Computed values

compound, system, method, remark, "ΔE_seg for the lowest-energy segregation site, bulk TiSi2 substitutional reference (negative = attractive) [eV]"
Al_Ti substitutional defect at the (131) twin boundary in C54-type TiSi2, "area per solute 0.73 nm², axis convention a < b < c", GGA-PBEsol, not checked against measurements, -0.61